DFT results

Formula	Symmetry	Theory	V/N [Å3/atom]
In3P2As	Imm2	LDA	25.5